Crystal	Space group	Functional	Remark	net magnetic moment μ [μB/atom]
intermetallic LuMnCo4	#191	r2SCAN	-	1.6
CrVO4-type ferric phosphate	-	HSE06	-	0.0
double perovskite CrO6SbSr2	#87	r2SCAN+U	-	0.0
cadmium manganese uranium oxide (Cd2MnUO6)	#15	r2SCAN+U	the magnetic order is undecided	0.5
Ba2Pt	P-3m1	r2SCAN	-	0.0
caesium molybdate	#164	PBE	-	0.0
orthorhombic rubidium perchlorate	-	HSE06	-	0.0
C2FGd3	#164	r2SCAN	the magnetic order is undecided	3.5
intermetallic CsPt3Bi3	#164	r2SCAN+rVV10	-	0.0
Au3CsH2P2	#164	r2SCAN+rVV10	-	0.0
BaO6TeW	#146	PBE0	-	0.0
BiClFeO3Tl	#129	r2SCAN+U+rVV10	-	0.0
MnHfF6	Fm-3m	r2SCAN+U+rVV10	-	0.0
lithium hydroxide	#160	r2SCAN+D4	-	0.0
zirconium iridium antimonide (ZrIrSb)	#62	r2SCAN+rVV10	-	0.0
nickel manganese tin oxide (NiMnSnO4)	#74	r2SCAN+U	-	0.4